Computed values

compound  symmetry  system  method  calculated band-gap energy [eV]
Ge₂Y₂S₅  P3̄m1, trigonal  constrained to the Ge₂Bi₂S₅ lattice  HSE06 hybrid DFT  1.47